compound  space group  case  method  remark  result
ReO3-type WO3  -  (001)-plane biaxial strain: +0.8%  GGA-PBEsol  without LO-TO splitting  highest Γ-point phonon frequency 579 cm-1
Zr2VRu3Si3  Amm2  +1.5% uniaxial strain along [001]  SevenNet-0 (machine-learned potential)  -  energy difference ΔE with respect to the unstrained lattice 1.492 meV atom⁻¹; σ_uniaxial (tensile > 0) 2.067 GPa
hexagonal SnGe  P6_3mc  -  WC  -  E_form 0.0 eV per atom
orthorhombic TaNiSi2  Pmm2  -  GGA-PBE  doubtful: it includes the strain energy of another functional's geometry  E_form -0.3 eV per atom
tetragonal PbCdTe2  I4/mcm  at a pressure of 1.5 GPa  HSE06@PBE  -  calculated bandgap energy 0.7 eV
tetragonal Sr2NbWO6  P4/m  at a pressure of 12 GPa  r²SCAN  -  (V − V_0)/V_0 -5.489 %
monoclinic Mg3NiAs2O9  C2/m  -  r²SCAN  -  highest spin moment of any atom 1.730 Bohr magnetons
hexagonal TaCrC2  P-6m2  -  GGA-PBE  -  mass density 9.111 g/cc; nearest-neighbor distance averaged over all atoms 2.067 Å; a-axis lattice constant 3.580 Å; lattice parameter c 4.218 Å; mean bond length between the C site and its 4 nearest neighbours 2.078 Å